Calculated properties

polar orthorhombic ZrO2 (space group 29) with cation-site Ni at 3.12% and compensating O vacancies on 1.56% of the O sublattice, fully relaxed, one Zr31NiO63 special quasirandom structure (SQS), single-domain, x_1 along the long axis and x_3 along P, with P referenced to fluorite / r2SCAN (remark: not checked against measurements) / elastic constant C44 80 GPa / elastic constant C55 76 GPa / elastic constant C66 109 GPa
polar orthorhombic (Pca21) Hf0.5Zr0.5O2 with Ca on 3.12% of the cation sites and compensating vacancies on 1.56% of the O sites, stress-free, one quasi-random Zr16Hf15CaO63 cell, single domain, axis 1 the long one and 3 along the polarization as counted from fluorite / PBEsol (remark: not checked against measurements) / elastic constant C44 82 GPa / elastic constant C55 80 GPa / elastic constant C66 114 GPa
Al/Ta co-substituted Pca2₁ HfO2 (Al on 3.12% of cation sites, Ta on 3.12% of cation sites), fully relaxed, one Hf30AlTaO64 special quasirandom structure (SQS), single-domain, x_1 along the long axis and x_3 along P, with P referenced to fluorite / LDA (remark: not checked against measurements) / elastic constant C44 93 GPa / elastic constant C55 97 GPa / elastic constant C66 136 GPa
polar orthorhombic HfO2 (space group 29) with cation-site Er at 6.25% and compensating O vacancies on 1.56% of the O sublattice, (111) layer strained biaxially by 0%, random alloy modelled by a single Hf30Er2O63 SQS, no domain walls, long axis as 1 and polarization direction as 3, fluorite taken as the nonpolar reference / r2SCAN+rVV10 (remark: not checked against measurements) / elastic constant C44 92 GPa / elastic constant C55 87 GPa / elastic constant C66 126 GPa
polar orthorhombic ZrO2 (space group 29) with cation-site Nd at 6.25% and compensating O vacancies on 1.56% of the O sublattice, fully relaxed, one Zr30Nd2O63 special quasirandom structure (SQS), single-domain, x_1 along the long axis and x_3 along P, with P referenced to fluorite / PBEsol (remark: not checked against measurements) / elastic constant C44 76 GPa / elastic constant C55 72 GPa / elastic constant C66 103 GPa
La/Ta co-substituted Pca2₁ Hf0.5Zr0.5O2 (La on 6.25% of cation sites, Ta on 6.25% of cation sites), (001) layer strained biaxially by 0%, random alloy modelled by a single Hf14Zr14La2Ta2O64 SQS, no domain walls, long axis as 1 and polarization direction as 3, fluorite taken as the nonpolar reference / r2SCAN (remark: not checked against measurements) / elastic constant C44 85 GPa / elastic constant C55 77 GPa / elastic constant C66 116 GPa
polar orthorhombic Hf0.5Zr0.5O2 (space group 29) with cation-site Cd at 9.38% and compensating O vacancies on 4.69% of the O sublattice, fully relaxed, one Zr15Hf14Cd3O61 special quasirandom structure (SQS), single-domain, x_1 along the long axis and x_3 along P, with P referenced to fluorite / r2SCAN (remark: not checked against measurements; the polar phase is strongly distorted; a more distorted form of the stress-free polar phase is lower) / elastic constant C44 57 GPa / elastic constant C55 34 GPa / elastic constant C66 71 GPa
polar orthorhombic ZrO2 (space group 29) with cation-site Ga at 6.25% and compensating O vacancies on 1.56% of the O sublattice, (001) layer strained biaxially by +2%, random alloy modelled by a single Zr30Ga2O63 SQS, no domain walls, long axis as 1 and polarization direction as 3, fluorite taken as the nonpolar reference / LDA (remark: not checked against measurements) / elastic constant C44 69 GPa / elastic constant C55 51 GPa / elastic constant C66 83 GPa
Hf0.5Zr0.5O2 (Pca2₁) doped with Te at 6.25% of the cation sublattice, fully relaxed, one Hf15Zr15Te2O64 special quasirandom structure (SQS), single-domain, x_1 along the long axis and x_3 along P, with P referenced to fluorite / r2SCAN (remark: not checked against measurements) / elastic constant C44 90 GPa / elastic constant C55 88 GPa / elastic constant C66 119 GPa
polar orthorhombic (Pca21) ZrO2 with Se on 1.56% of the anion sites, zero stress, Zr32O63Se supercell, single domain, axis 1 ∥ long axis, axis 3 ∥ P (fluorite reference) / r2SCAN+rVV10 (remark: not checked against measurements) / elastic constant C44 81 GPa / elastic constant C55 87 GPa / elastic constant C66 120 GPa
polar orthorhombic Hf0.5Zr0.5O2 (space group 29) with cation-site Sm at 6.25% and compensating O vacancies on 1.56% of the O sublattice, fully relaxed, one Hf15Zr15Sm2O63 special quasirandom structure (SQS), single-domain, x_1 along the long axis and x_3 along P, with P referenced to fluorite / PBEsol (remark: not checked against measurements) / elastic constant C44 81 GPa / elastic constant C55 76 GPa / elastic constant C66 110 GPa
ferroelectric Pca21-phase Hf0.75Zr0.25O2 with uncompensated V_O (6.25% of O sites), fully relaxed, one Hf24Zr8O60 special quasirandom structure (SQS), single-domain, x_1 along the long axis and x_3 along P, with P referenced to fluorite / LDA (remark: not checked against measurements) / elastic constant C44 89 GPa / elastic constant C55 95 GPa / elastic constant C66 134 GPa
polar orthorhombic HfO2 (space group 29) with cation-site Sr at 3.12% and compensating O vacancies on 1.56% of the O sublattice, (111) layer strained biaxially by +2%, random alloy modelled by a single Hf31SrO63 SQS, no domain walls, long axis as 1 and polarization direction as 3, fluorite taken as the nonpolar reference / LDA (remark: not checked against measurements) / elastic constant C44 85 GPa / elastic constant C55 76 GPa / elastic constant C66 112 GPa
polar orthorhombic Hf0.5Zr0.5O2 (space group 29) with cation-site La at 6.25% and compensating O vacancies on 1.56% of the O sublattice, (001) layer strained biaxially by -2%, random alloy modelled by a single Hf15Zr15La2O63 SQS, no domain walls, long axis as 1 and polarization direction as 3, fluorite taken as the nonpolar reference / LDA (remark: not checked against measurements) / elastic constant C44 87 GPa / elastic constant C55 90 GPa / elastic constant C66 131 GPa
polar orthorhombic Hf0.5Zr0.5O2 (space group 29) with cation-site Be at 3.12% and compensating O vacancies on 1.56% of the O sublattice, (111) layer strained biaxially by +2%, random alloy modelled by a single Zr16Hf15BeO63 SQS, no domain walls, long axis as 1 and polarization direction as 3, fluorite taken as the nonpolar reference / PBEsol (remark: not checked against measurements) / elastic constant C44 71 GPa / elastic constant C55 52 GPa / elastic constant C66 89 GPa
polar orthorhombic (Pca21) Hf0.5Zr0.5O2 with Sn on 6.25% of the cation sites and uncompensated vacancies on 3.12% of the O sites, stress-free, one quasi-random Hf15Zr15Sn2O62 cell, single domain, axis 1 the long one and 3 along the polarization as counted from fluorite / r2SCAN+rVV10 (remark: not checked against measurements) / elastic constant C44 84 GPa / elastic constant C55 85 GPa / elastic constant C66 111 GPa